formula & space group & case & theory & remark & formation energy [eV] \\
\hline
La8SbP3Te4 & R-3m, #166 & neutral Te vacancy (VTe) (site 2 of 2), supercell size: 32 atoms, reference: pure elements & PET-MAD-S 1.6 (machine-learned potential) & - & 4.74 \\
Ba2GaTe4 & P2_1/m, #11 & neutral H interstitial (H_i), supercell size: 28 atoms, reference: pure elements & PET-OMAD-S (machine-learned potential) & - & 0.48 \\
Ba4Ag3Cu & Pmm2, #25 & neutral Ag-on-Cu antisite (AgCu), supercell size: 32 atoms, reference: pure elements & vdW-DF2 & doubtful: it includes the strain energy of another functional's geometry & -0.35 \\
Y2ZnMnO6 & C2/m, #12 & neutral Zn vacancy (VZn), supercell size: 40 atoms, reference: pure elements & GGA-PBEsol & - & 4.16 \\
Sr2Zn3Ga5 & P-4m2, #115 & neutral Zn vacancy (VZn) (5-fold site), supercell size: 30 atoms, reference: pure elements & GGA-PBEsol & - & 1.19 \\
Cd5HgTe6 & P1, #1 & neutral Hg-on-Te antisite (HgTe) (site 1 of 6), supercell size: 24 atoms, reference: pure elements & r²SCAN+SOC & doubtful: it includes the strain energy of another functional's geometry & 2.74 \\
CrPtPdNi & F222, #22 & neutral Ni-on-Pt antisite (NiPt), supercell size: 32 atoms, reference: pure elements & r²SCAN & doubtful: it includes the strain energy of another functional's geometry & 0.69 \\
PtNi3Si2 & P4mm, #99 & neutral Ni vacancy (VNi) (13-fold site), supercell size: 24 atoms, reference: pure elements & HSE & doubtful: it includes the strain energy of another functional's geometry & 1.53 \\